{"compound": "AgHgBr3", "space_group": "Cmc21", "system": "(150) surface", "method": "r2SCAN+D4", "surface energy [J/m2]": 0.20}
{"compound": "La2Sn2O7", "space_group": "P21/m", "system": "(101) surface", "method": "r2SCAN+rVV10", "remark": "perhaps lowered by a distortion", "surface energy [J/m2]": 0.82}
{"compound": "AgGa15Ge4Sb8Te4", "space_group": "Cm", "system": "(31-1) surface", "method": "r2SCAN+rVV10", "surface energy [J/m2]": 0.71}
{"compound": "Hg8Se7S", "space_group": "F-43m", "system": "(110) surface", "method": "DFT-r2SCAN", "surface energy [J/m2]": 0.20}